First-principles data

DFT-r2SCAN gives barium scandium indium nitride (BaSc3InN2) in P4/nmm a volume per atom of 20.1 Å^3/atom.
DFT-r2SCAN predicts that palladium uranium selenide (Pd2USe4) in I41/a has a volume per atom of 22.5 Å^3/atom.
r²SCAN+rVV10 predicts that GaMoTe2Se in R3m has a volume per atom of 25.4 Å^3/atom.
DFT-r2SCAN gives yttrium zirconium tantalum carbide (YZr2Ta3C6) in C2/m a volume per atom of 12.3 Å^3/atom.